DFT results

Formula & Symmetry & Case & Method & Remark & Result \\
\hline
V5Nb3 intermetallic & P4/mmm, No. 123 & at the lattice parameters of V5Mo3 & DFT (r2SCAN) & - & electronic density of states near the Fermi level (within about 0.2 eV) 1.452 states/eV per atom \\
Nb8Cr intermetallic & I4/mmm, No. 139 & - & DFT (r2SCAN) & without LO-TO splitting & highest optical phonon frequency at Γ 209 cm-1 \\